First-principles data

crystal & system & theory & remark & result \\
\hline
amorphous Si3N4 with 4.3 NH2 and 4.3 NH per nm², carrying the product of N-H* + MoO2Br2 → N-MoO2Br* + HBr & reaction MoO2Br* + H2 → MoHOBr(OH)*, 1.16 nm² cell, gas at 10 Pa & transition-state theory on r²SCAN+rVV10 & not checked against measurements; a lower path may exist; its edge-sharing tetrahedra may be unusually reactive; one patch of a glass that a learned potential made; the precursor's own reaction is doubtful; the product can fall back, so it assumes a further step that takes 1 s; the slab has a lower form; with estimated vibrations & log10(net TOF / s⁻¹) at 150 °C, without competing reactions -21.1; log10(net TOF / s⁻¹) at 250 °C, without competing reactions -19.1; log10(net TOF / s⁻¹) at 350 °C, without competing reactions -17.9; log10(net TOF / s⁻¹) at 450 °C, without competing reactions -17.1 \\
TiN(100) (clean surface) & reaction RuO4 → RuO3* + O* at a full inhibitor layer of butanal (bound by butanal → C4H7O* + ½ H2; 5.6 per nm²), 1.78 nm² cell, gas at 10 Pa & transition-state theory on optB88-vdW//r²SCAN+rVV10 & not checked against measurements; a higher saddle may lie on the way; each molecule is taken to wait as the bound ion; from a constrained structure, not a true saddle; its electronic state is in doubt; other bonds change too; the adsorbed precursor is ionized, so this holds only at about one per cell; the inhibitors move aside, over an unknown barrier; the top may be a constrained point on the way into the layer; with estimated vibrations & log10(net TOF / s⁻¹) at 150 °C, without competing reactions 1.1; log10(net TOF / s⁻¹) at 250 °C, without competing reactions 1.7; log10(net TOF / s⁻¹) at 350 °C, without competing reactions 1.5 \\